Computed values

* amorphous indium-zinc oxide (1:1 In:Zn), In atom (bonded to 6 O; 3.71 Å from the defect) at interstitial H (charge -1; as H on metal; nearest metals Zn at 1.7 Å, In at 1.9 Å, Zn at 2.9 Å, Zn at 3.3 Å and Zn at 3.4 Å): r2SCAN (remark: such values missed their lab check, which had only other elements; a learned potential made the glass; usually not the lowest form at this charge; includes a lasting rearrangement of the glass) ¹¹⁵In nuclear quadrupole coupling constant (C_Q) 72 MHz, quadrupole asymmetry parameter η 0.65
* a-InGaZnO (In:Ga:Zn = 10:1:1), In atom (bonded to 6 O at 2.10 to 2.44 Å), undefected host, quenched structure no. 7: LAK on r2SCAN geometries (remark: such values missed their lab check, which had only other elements; a learned potential made the glass; the sign means little, as η is near 1) ¹¹⁵In nuclear quadrupole coupling constant (C_Q) 137 MHz
* amorphous indium-zinc oxide (2:1 In:Zn), In atom (bonded to 6 O; 3.00 Å from the defect) at an O vacancy holding two H (charge +2; as one H on metal and a hydroxyl; the missing O was bonded to 4 In; nearest metals In at 1.9 Å, In at 2.0 Å, In at 2.4 Å, In at 2.6 Å and In at 3.3 Å): LAK on r2SCAN geometries (remark: such values missed their lab check, which had only other elements; a learned potential made the glass; includes a lasting rearrangement of the glass) ¹¹⁵In nuclear quadrupole coupling constant (C_Q) 211 MHz
* reduced-density amorphous InGaZnO4 (ρ = 5.53 g cm⁻³), In atom (bonded to 5 O; to 6 O without the defect; 2.61 Å from the defect) at an O vacancy (charge 0; the missing O was bonded to 2 In and 2 Ga; nearest metals Ga at 1.8 Å, In at 1.9 Å, Ga at 2.4 Å, In at 2.6 Å and Ga at 3.4 Å): LAK on r2SCAN geometries (remark: such values missed their lab check, which had only other elements; a learned potential made the glass; the sign means little, as η is near 1) ¹¹⁵In nuclear quadrupole coupling constant (C_Q) -186 MHz
* amorphous In-Zn oxide (In:Zn = 5:1), In atom (bonded to 6 O at 2.12 to 2.59 Å), defect-free, quenched sample 5: r2SCAN with semicore states (remark: such values missed their lab check, which had only other elements; a learned potential made the glass) ¹¹⁵In nuclear quadrupole coupling constant (C_Q) 171 MHz
* a-InGaZnO (In:Ga:Zn = 3:2:1), In atom (neighbours O at 2.13, 2.13, 2.14, 2.16, 2.17 and 2.35 Å; nearest metal Ga at 2.98 Å; 2.5 Å from the defect) at interstitial H (charge +1; as a hydroxyl; nearest metals In at 2.5 Å, In at 2.5 Å, In at 2.6 Å, In at 3.1 Å and Ga at 3.3 Å): HSE06 on r2SCAN geometries (remark: such values missed their lab check, which had only other elements; a learned potential made the glass) ¹¹⁵In nuclear quadrupole coupling constant (C_Q) 192 MHz, quadrupole asymmetry parameter η 0.25
* amorphous indium-gallium oxide (2:1 In:Ga), In atom (bonded to 6 O; 3.55 Å from the defect) at an O vacancy holding two H (charge 0; as two H on metals; the missing O was bonded to 2 In and 2 Ga; nearest metals Ga at 2.0 Å, Ga at 2.0 Å, In at 2.6 Å, In at 2.6 Å and Ga at 3.5 Å): HSE06 on r2SCAN geometries (remark: such values missed their lab check, which had only other elements; a learned potential made the glass) ¹¹⁵In nuclear quadrupole coupling constant (C_Q) 390 MHz
* a-InGaZnO (In:Ga:Zn = 2:1:1), In atom (bonded to 6 O; 2.88 Å from the defect) at interstitial H (charge +1; as a hydroxyl; nearest metals In at 2.5 Å, In at 2.5 Å, Ga at 2.5 Å, Ga at 2.5 Å and In at 2.9 Å): r2SCAN (remark: such values missed their lab check, which had only other elements; a learned potential made the glass) ¹¹⁵In nuclear quadrupole coupling constant (C_Q) 220 MHz, quadrupole asymmetry parameter η 0.40
* a-InGaZnO (In:Ga:Zn = 2:1:2), In atom (bonded to 4 O; to 5 O without the defect; 2.46 Å from the defect) at an O vacancy with one H 2.2 Å away (charge -1; as H on metal; the missing O was bonded to 3 In and 1 Ga; the metals nearest to the vacant site are Ga at 1.6 Å, In at 2.2 Å, In at 2.5 Å, In at 2.5 Å and Ga at 3.4 Å): HSE06 on r2SCAN geometries (remark: such values missed their lab check, which had only other elements; a learned potential made the glass; it may ionize in a larger cell; metals trap two of the electrons, and in HSE06 such forms are almost never as stable as charge +1) ¹¹⁵In nuclear quadrupole coupling constant (C_Q) -257 MHz
* amorphous indium-gallium oxide (1:2 In:Ga), In atom (bonded to 6 O; to 5 O without the defect; 3.37 Å from the defect) at an O vacancy (charge +2; the missing O was bonded to 2 Ga; nearest metals Ga at 2.2 Å, Ga at 2.7 Å, Ga at 2.9 Å, In at 3.4 Å and In at 3.5 Å): LAK on r2SCAN geometries (remark: such values missed their lab check, which had only other elements; a learned potential made the glass) ¹¹⁵In nuclear quadrupole coupling constant (C_Q) 223 MHz
* a-InGaZnO (In:Ga:Zn = 3:1:2), In atom (bonded to 6 O; 3.75 Å from the defect) at an O vacancy holding two H (charge 0; as two H on metals; the missing O was bonded to 2 In, 1 Ga and 1 Zn; nearest metals In at 2.0 Å, In at 2.2 Å, Ga at 2.3 Å, Zn at 2.8 Å and Ga at 3.3 Å): LAK on r2SCAN geometries (remark: such values missed their lab check, which had only other elements; a learned potential made the glass; includes a lasting rearrangement of the glass) ¹¹⁵In nuclear quadrupole coupling constant (C_Q) 351 MHz
* a-InGaZnO (In:Ga:Zn = 1:4:1), In atom (bonded to 5 O; 2.31 Å from the defect) at an O vacancy (charge +2; the missing O was bonded to 2 In and 1 Ga; nearest metals In at 2.3 Å, Ga at 2.7 Å, In at 2.8 Å, Ga at 3.1 Å and Ga at 3.3 Å): LAK on r2SCAN geometries (remark: such values missed their lab check, which had only other elements; a learned potential made the glass) ¹¹⁵In nuclear quadrupole coupling constant (C_Q) -244 MHz